Calculated properties

Compound; Case; Functional; Remark; Distance from the attacked C to the double bond's other C [Å]; r(C_attacked–N_molecule) [Å]; r(N_mol···H_transferred) [Å]; Distance from the double bond's other C to the transferred H [Å]
amorphous hydrogenated carbon (a-C:H) containing 36 at.% hydrogen (C₉₆H₅₄ model); reaction C=C + NH3 → C(NH2)-CH of one molecule with one C=C bond, at one 1.34 Å bond picked as typical, with the attacked C bonded to 1 H and 2 C, and the double bond's other C to 3 C at angles of 117° and 126° to the bond, in the product; r²SCAN+rVV10; the glass is a bond-switching model; 1.53; 1.43; 3.26; 1.08